1. Ni5 O8 Si1 (space group F$\bar{4}$3m, No. 216): r2SCAN+U incompressibility 203 GPa
2. HfMoTe2S2 (space group P3m1): r2SCAN meta-GGA incompressibility 26 GPa
3. Al2 O4 Rb1 Tl1 (space group Pmn2$_{1}$, No. 31): r2SCAN meta-GGA incompressibility 81 GPa
4. In1 Mg1 Ti6 (space group Fm$\bar{3}$m, No. 225): GGA-PBEsol incompressibility 106 GPa